DFT results

formula  symmetry  method  result
Ba10N5ClF4  #166  r²SCAN + spin-orbit coupling  SOC-induced valence-band spin splitting 0.00 meV; k-linear spin-splitting coefficient of the valence band 0.00 eV Å; spin-orbit-induced spin splitting in the conduction band 0.00 meV; conduction band spin splitting parameter αc 0.00 eV Å
Cd2ScNbO6  #14  r²SCAN + spin-orbit coupling  SOC-induced valence-band spin splitting 0.00 meV; k-linear spin-splitting coefficient of the valence band 0.00 eV Å; spin-orbit-induced spin splitting in the conduction band 0.00 meV; conduction band spin splitting parameter αc 0.00 eV Å
aluminum antimonate (AlSbO4)  #30  r²SCAN + spin-orbit coupling  SOC-induced valence-band spin splitting 3 meV; spin-orbit-induced spin splitting in the conduction band 0.00 meV
TlZnRhF6  Imma  r²SCAN + spin-orbit coupling  SOC-induced valence-band spin splitting 0.00 meV; k-linear spin-splitting coefficient of the valence band 0.00 eV Å; spin-orbit-induced spin splitting in the conduction band 0.00 meV; conduction band spin splitting parameter αc 0.00 eV Å
NaH6TeO6F  #146  r²SCAN + spin-orbit coupling  SOC-induced valence-band spin splitting 2 meV; spin-orbit-induced spin splitting in the conduction band 0.00 meV
C12H16O2  #14  r²SCAN + spin-orbit coupling  SOC-induced valence-band spin splitting 0.00 meV; k-linear spin-splitting coefficient of the valence band 0.00 eV Å; spin-orbit-induced spin splitting in the conduction band 0.00 meV; conduction band spin splitting parameter αc 0.00 eV Å
C10H7F3N2O2S  P-1  r²SCAN + spin-orbit coupling  SOC-induced valence-band spin splitting 0.00 meV; k-linear spin-splitting coefficient of the valence band 0.00 eV Å; spin-orbit-induced spin splitting in the conduction band 0.00 meV; conduction band spin splitting parameter αc 0.00 eV Å
Hf2ON2  #12  r²SCAN + spin-orbit coupling  SOC-induced valence-band spin splitting 0.00 meV; k-linear spin-splitting coefficient of the valence band 0.00 eV Å; spin-orbit-induced spin splitting in the conduction band 0.00 meV; conduction band spin splitting parameter αc 0.00 eV Å
BiCuS2  #6  r²SCAN + spin-orbit coupling  SOC-induced valence-band spin splitting 26 meV; spin-orbit-induced spin splitting in the conduction band 10 meV
C10H10CrO5S  P-1  r²SCAN + spin-orbit coupling  SOC-induced valence-band spin splitting 0.00 meV; k-linear spin-splitting coefficient of the valence band 0.00 eV Å; spin-orbit-induced spin splitting in the conduction band 0.00 meV; conduction band spin splitting parameter αc 0.00 eV Å
Rb2GeS3  #12  r²SCAN + spin-orbit coupling  SOC-induced valence-band spin splitting 0.00 meV; k-linear spin-splitting coefficient of the valence band 0.00 eV Å; spin-orbit-induced spin splitting in the conduction band 0.00 meV; conduction band spin splitting parameter αc 0.00 eV Å
C12H24MgO2  #2  r²SCAN + spin-orbit coupling  SOC-induced valence-band spin splitting 0.00 meV; k-linear spin-splitting coefficient of the valence band 0.00 eV Å; spin-orbit-induced spin splitting in the conduction band 0.00 meV; conduction band spin splitting parameter αc 0.00 eV Å
Fr2NaScF6  #225  r²SCAN + spin-orbit coupling  SOC-induced valence-band spin splitting 0.00 meV; k-linear spin-splitting coefficient of the valence band 0.00 eV Å; spin-orbit-induced spin splitting in the conduction band 0.00 meV; conduction band spin splitting parameter αc 0.00 eV Å
InAlTe3  #14  r²SCAN + spin-orbit coupling  SOC-induced valence-band spin splitting 0.00 meV; k-linear spin-splitting coefficient of the valence band 0.00 eV Å; spin-orbit-induced spin splitting in the conduction band 0.00 meV; conduction band spin splitting parameter αc 0.00 eV Å
Rb3ZnCl5  #140  r²SCAN + spin-orbit coupling  SOC-induced valence-band spin splitting 0.00 meV; k-linear spin-splitting coefficient of the valence band 0.00 eV Å; spin-orbit-induced spin splitting in the conduction band 0.00 meV; conduction band spin splitting parameter αc 0.00 eV Å
tetragonal niobyl phosphate  -  r²SCAN + spin-orbit coupling  SOC-induced valence-band spin splitting 0.00 meV; k-linear spin-splitting coefficient of the valence band 0.00 eV Å; spin-orbit-induced spin splitting in the conduction band 0.00 meV; conduction band spin splitting parameter αc 0.00 eV Å
AgBiIn4S8  R3m  r²SCAN + spin-orbit coupling  SOC-induced valence-band spin splitting 16 meV; spin-orbit-induced spin splitting in the conduction band 0.00 meV; conduction band spin splitting parameter αc 0.06 eV Å
CaSnSe2  #129  r²SCAN + spin-orbit coupling  SOC-induced valence-band spin splitting 0.00 meV; k-linear spin-splitting coefficient of the valence band 0.00 eV Å; spin-orbit-induced spin splitting in the conduction band 0.00 meV; conduction band spin splitting parameter αc 0.00 eV Å
PbLuAuS3  Cmcm  r²SCAN + spin-orbit coupling  SOC-induced valence-band spin splitting 0.00 meV; k-linear spin-splitting coefficient of the valence band 0.00 eV Å; spin-orbit-induced spin splitting in the conduction band 0.00 meV; conduction band spin splitting parameter αc 0.00 eV Å
KCaSiO3(OH)  P21  r²SCAN + spin-orbit coupling  SOC-induced valence-band spin splitting 0.00 meV; spin-orbit-induced spin splitting in the conduction band 0.00 meV
Fr2GeP2  #72  r²SCAN + spin-orbit coupling  SOC-induced valence-band spin splitting 0.00 meV; k-linear spin-splitting coefficient of the valence band 0.00 eV Å; spin-orbit-induced spin splitting in the conduction band 0.00 meV; conduction band spin splitting parameter αc 0.00 eV Å
C15H11Br2N3Zn  C2/c  r²SCAN + spin-orbit coupling  SOC-induced valence-band spin splitting 0.00 meV; k-linear spin-splitting coefficient of the valence band 0.00 eV Å; spin-orbit-induced spin splitting in the conduction band 0.00 meV; conduction band spin splitting parameter αc 0.00 eV Å
K4UO2(CO3)3  C2/c  r²SCAN + spin-orbit coupling  SOC-induced valence-band spin splitting 0.00 meV; k-linear spin-splitting coefficient of the valence band 0.00 eV Å; spin-orbit-induced spin splitting in the conduction band 0.00 meV; conduction band spin splitting parameter αc 0.00 eV Å
RbPaSnS4  #74  r²SCAN + spin-orbit coupling  SOC-induced valence-band spin splitting 0.00 meV; k-linear spin-splitting coefficient of the valence band 0.00 eV Å; spin-orbit-induced spin splitting in the conduction band 0.00 meV; conduction band spin splitting parameter αc 0.00 eV Å
strontium tetrachloroaluminate (SrAl2Cl8)  #13  r²SCAN + spin-orbit coupling  SOC-induced valence-band spin splitting 0.00 meV; k-linear spin-splitting coefficient of the valence band 0.00 eV Å; spin-orbit-induced spin splitting in the conduction band 0.00 meV; conduction band spin splitting parameter αc 0.00 eV Å
high cristobalite (silicon dioxide)  -  r²SCAN + spin-orbit coupling  SOC-induced valence-band spin splitting 0.00 meV; k-linear spin-splitting coefficient of the valence band 0.00 eV Å; spin-orbit-induced spin splitting in the conduction band 0.00 meV; conduction band spin splitting parameter αc 0.00 eV Å
Cs3BP2  #15  r²SCAN + spin-orbit coupling  SOC-induced valence-band spin splitting 0.00 meV; k-linear spin-splitting coefficient of the valence band 0.00 eV Å; spin-orbit-induced spin splitting in the conduction band 0.00 meV; conduction band spin splitting parameter αc 0.00 eV Å
arsenolite (tetraarsenic hexoxide)  -  r²SCAN + spin-orbit coupling  SOC-induced valence-band spin splitting 0.00 meV; k-linear spin-splitting coefficient of the valence band 0.00 eV Å; spin-orbit-induced spin splitting in the conduction band 0.00 meV; conduction band spin splitting parameter αc 0.00 eV Å
M'-yttrium tantalate  #13  r²SCAN + spin-orbit coupling  SOC-induced valence-band spin splitting 0.00 meV; k-linear spin-splitting coefficient of the valence band 0.00 eV Å; spin-orbit-induced spin splitting in the conduction band 0.00 meV; conduction band spin splitting parameter αc 0.00 eV Å
PbInBrF2  #11  r²SCAN + spin-orbit coupling  SOC-induced valence-band spin splitting 0.00 meV; k-linear spin-splitting coefficient of the valence band 0.00 eV Å; spin-orbit-induced spin splitting in the conduction band 0.00 meV; conduction band spin splitting parameter αc 0.00 eV Å
CsHIF  #8  r²SCAN + spin-orbit coupling  SOC-induced valence-band spin splitting 0.00 meV; spin-orbit-induced spin splitting in the conduction band 0.00 meV; conduction band spin splitting parameter αc 0.06 eV Å
Tl2ZnSnSe4  #121  r²SCAN + spin-orbit coupling  SOC-induced valence-band spin splitting 0.00 meV; spin-orbit-induced spin splitting in the conduction band 5 meV; conduction band spin splitting parameter αc 0.20 eV Å